Computed values

compound  case  functional  remark  O 1s binding energy shift in the initial-state approximation, relative to the O mean in the pristine film [eV]  initial-state O 1s core-level binding energy shift relative to the same atom in the defect-free structure [eV]
melt-quenched amorphous InGaZnO₄ (quench rate 3 K/ps)  O atom (bonded to 2 In, 1 Ga and 1 Zn; 3.90 Å from the defect) at an O vacancy with one H 2.1 Å away (charge -1; as H on metal; the missing O was bonded to 2 In, 1 Ga and 1 Zn; the metals nearest to the vacant site are In at 1.3 Å, In at 2.1 Å, Ga at 2.3 Å, Zn at 2.7 Å and Ga at 3.4 Å)  r2SCAN  not checked against measurements; a learned potential made the glass; metals trap two of the electrons, and in HSE06 such forms are almost never as stable as charge +1; without the cell's charged background, about 0.2 eV higher per unit of positive charge; with the core hole its sign may differ  -0.06  0.51
a-In–Ga–Zn–O with cation ratio In:Ga:Zn = 1:1:4  O atom (bonded to 1 In, 1 Ga and 1 Zn; to 1 In, 2 Ga and 1 Zn without the defect; 2.79 Å from the defect) at interstitial H (charge -1; as a hydroxyl; nearest metals Ga at 2.4 Å, Ga at 2.6 Å, Ga at 2.6 Å, Zn at 2.7 Å and Zn at 2.8 Å)  r2SCAN  not checked against measurements; a learned potential made the glass; it may ionize in a larger cell; metals trap two of the electrons, and in HSE06 such forms are almost never as stable as charge +1; includes a lasting rearrangement of the glass; without the cell's charged background, about 0.2 eV higher per unit of positive charge; with the core hole its sign may differ  -0.48  -0.74
a-In-Ga-O (cation ratio In:Ga = 2:1)  O atom (bonded to 3 In and 1 Ga; 3.11 Å from the defect) at interstitial H (charge -1; as H on metal; nearest metals In at 2.0 Å, In at 2.0 Å, Ga at 3.0 Å, Ga at 3.2 Å and In at 3.5 Å)  r2SCAN  not checked against measurements; a learned potential made the glass; usually not the lowest form at this charge; includes a lasting rearrangement of the glass; without the cell's charged background, about 0.2 eV higher per unit of positive charge; with the core hole its sign may differ  -0.17  -0.06
amorphous In-Ga-Zn oxide (In:Ga:Zn = 4:1:1)  O atom (bonded to 3 In; 3.15 Å from the defect) at an O vacancy (charge +2; the missing O was bonded to 4 In; nearest metals In at 2.0 Å, In at 2.6 Å, In at 2.6 Å, In at 2.7 Å and In at 3.6 Å)  r2SCAN  not checked against measurements; a learned potential made the glass; includes a lasting rearrangement of the glass; without the cell's charged background, about 0.2 eV higher per unit of positive charge; with the core hole its sign may differ  0.28  0.17
a-In–Ga–Zn–O with cation ratio In:Ga:Zn = 1:3:6  O atom (bonded to 2 Ga and 2 Zn; to 1 Ga and 2 Zn without the defect; 2.64 Å from the defect) at interstitial H (charge -1; as H on metal; nearest metals Zn at 1.6 Å, Zn at 1.8 Å, Ga at 2.5 Å, Zn at 3.1 Å and Zn at 3.3 Å)  r2SCAN  not checked against measurements; a learned potential made the glass; usually not the lowest form at this charge; without the cell's charged background, about 0.2 eV higher per unit of positive charge; with the core hole its sign may differ  -0.10  0.33
a-In–Ga–Zn–O with cation ratio In:Ga:Zn = 10:1:1  O atom (bonded to 3 In; 3.73 Å from the defect) at interstitial H (charge -1; as a hydroxyl; nearest metals In at 2.3 Å, Zn at 2.4 Å, In at 2.5 Å, In at 2.7 Å and In at 2.9 Å)  r2SCAN  not checked against measurements; a learned potential made the glass; it may ionize in a larger cell; metals trap two of the electrons, and in HSE06 such forms are almost never as stable as charge +1; includes a lasting rearrangement of the glass; without the cell's charged background, about 0.2 eV higher per unit of positive charge; with the core hole its sign may differ  -0.13  0.04
a-In–Ga–Zn–O with cation ratio In:Ga:Zn = 3:2:1  O atom (neighbours In at 2.06 Å (which has 5 O), In at 2.07 Å (5 O), In at 2.08 Å (6 O); 2.41 Å from the defect) at an O vacancy (charge +2; the missing O was bonded to 4 In; nearest metals In at 2.4 Å, In at 2.4 Å, In at 2.6 Å, In at 2.7 Å and Ga at 3.3 Å)  r2SCAN  not checked against measurements; a learned potential made the glass; includes a lasting rearrangement of the glass; without the cell's charged background, about 0.2 eV higher per unit of positive charge; with the core hole its sign may differ  -0.13  -0.24
amorphous-phase In₂O₃  O atom (bonded to 4 In; 2.79 Å from the defect) at an O vacancy with one H 2.5 Å away (charge -1; as H on metal; the missing O was bonded to 3 In; the metals nearest to the vacant site are In at 1.7 Å, In at 2.0 Å, In at 2.5 Å, In at 3.3 Å and In at 4.0 Å)  r2SCAN  not checked against measurements; a learned potential made the glass; it may ionize in a larger cell; metals trap two of the electrons, and in HSE06 such forms are almost never as stable as charge +1; without the cell's charged background, about 0.2 eV higher per unit of positive charge; with the core hole its sign may differ  -0.10  0.04
a-Ga-Zn-O (cation ratio Ga:Zn = 1:5)  O atom (bonded to 1 Ga and 3 Zn; 2.68 Å from the defect) at interstitial H (charge -1; as H on metal; nearest metals Zn at 1.7 Å, Ga at 1.8 Å, Zn at 2.2 Å, Zn at 3.0 Å and Zn at 3.1 Å)  r2SCAN  not checked against measurements; a learned potential made the glass; usually not the lowest form at this charge; without the cell's charged background, about 0.2 eV higher per unit of positive charge; with the core hole its sign may differ  0.17  -0.24
a-Ga-Zn-O (cation ratio Ga:Zn = 1:2)  O atom (bonded to 1 Ga and 3 Zn; to 1 Ga and 2 Zn without the defect; 3.34 Å from the defect) at interstitial H (charge +1; as a hydroxyl; nearest metals Zn at 2.3 Å, Zn at 2.4 Å, Ga at 2.6 Å, Zn at 2.7 Å and Zn at 3.1 Å)  r2SCAN  not checked against measurements; a learned potential made the glass; includes a lasting rearrangement of the glass; without the cell's charged background, about 0.2 eV higher per unit of positive charge; with the core hole its sign may differ  0.29  0.09
a-Ga-Zn-O (cation ratio Ga:Zn = 2:1)  O atom (bonded to 2 Ga and 2 Zn; to 1 Ga and 2 Zn without the defect; 3.29 Å from the defect) at an O vacancy holding one H (charge -1; as H on metal; the missing O was bonded to 3 Ga; nearest metals Ga at 1.2 Å, Ga at 1.8 Å, Ga at 2.8 Å, Ga at 2.9 Å and Zn at 3.5 Å)  r2SCAN  not checked against measurements; a learned potential made the glass; metals trap two of the electrons; without the cell's charged background, about 0.2 eV higher per unit of positive charge; with the core hole its sign may differ  -0.06  0.20
amorphous In-Zn oxide (In:Zn = 1:2)  O atom (bonded to 3 In and 1 Zn; 3.21 Å from the defect) at an O vacancy with two H 4.1 and 4.2 Å away (charge 0; as two H on metals; the missing O was bonded to 4 In; the metals nearest to the vacant site are In at 2.3 Å, In at 2.6 Å, In at 2.6 Å, In at 2.8 Å and Zn at 3.0 Å)  r2SCAN  not checked against measurements; a learned potential made the glass; with the core hole its sign may differ  0.08  0.14